Crystal  Case  Theory  Remark  Result
β-Si3N4(0001) with 6.0 Cl and 6.0 NH per nm²  etch step (*N)2(*NH)SiCl + HF(g) → (*N)(*NH)SiClF + *NH (HF breaking the Si-N back bond (to *N)), 1.50 nm² cell  transition-state theory on HSE06-D3(BJ)//r²SCAN+rVV10  r2SCAN+rVV10 missed its lab check on barriers; a higher saddle may lie on the way  log10 of the reaction rate per free site in s⁻¹ from the gas phase at 1 Torr and 25 °C -26.3; log10 of the reaction rate per free site in s⁻¹ from the gas phase at 1 Torr and 250 °C -14.1; log10 of the reaction rate per free site in s⁻¹ from the gas phase at 1 Torr and 600 °C -7.5; log₁₀ of the surface reaction rate constant k (s⁻¹) from the adsorbed state at 25 °C -19.9
H-covered Si(111)  reaction CH3(g) + H* → CH4(g) (abstraction by a radical) at a surface Si atom, 1.15 nm² cell  transition-state theory on rev-vdW-DF2//r²SCAN+rVV10  r2SCAN+rVV10 missed its lab check on barriers  log10 of the reaction rate per free site in s⁻¹ from the gas at 1 Torr and 400 °C 4.6; log10 of the reaction rate per free site in s⁻¹ from the gas at 1 Torr and 600 °C 4.6; log10 of the reaction rate per free site in s⁻¹ from the gas at 1 Torr and 800 °C 4.6; log10 of the reaction rate per free site in s⁻¹ from the gas at 1 Torr and 1000 °C 4.6